r2SCAN+rVV10 predicts that MnSmCsSe₃(021) surface (#63) (terminated by a half layer of Sm, with Se beneath) has an E_surf of 0.7 J/m².

r2SCAN with HSE06 band edges gives F_O in WBa₂O₃F₄ (#9) (4a (0.06, 0.41, 0.18), allowed μi giving the lowest defect ΔHf) a defect formation energy at mid-gap of -0.98 eV.

r2SCAN predicts that a (111)-oriented surface of CrGe (chromium monogermanide) (#198) (Ge-terminated, with 3 Cr beneath) has a WF of 4.5 eV.

r2SCAN with HSE06 band edges predicts that Va_Cu in VMgCuO₄ (#63) (remark: further charges may be stable) has an unpaired-electron count n_unp at a net charge of 0 of 1 and an unpaired-electron count n_unp at a net charge of -1 of 0.00.